NbPd₄ (space group I4/m), (100) slab, thickness t = 15.6 Å by vdW-DF3-opt2 => electron work function 4.77 eV
Y2RhPd (space group Fm-3m), (110) surface, 4.8 Å film by DFT-HSE06 (remark: doubtful) => electron work function 3.03 eV